Simulation summary

The ligand transfer F* + SnCl4 → Cl* + SnFCl3, which hands Cl to a top Hf atom (originally bonded to 6 F) on HfF4 surface with (100) orientation (1.52 nm² surface cell) was studied in r2SCAN+rVV10, where its Bader charge of the reacting Hf atom at the transition state equals 2.87 e, its Bader charge of the reacting F atom at the transition state equals -0.75 e, its Bader charge of the reacting Sn atom at the transition state equals 2.20 e and its Bader charge of the reacting Cl atom at the transition state equals -0.62 e.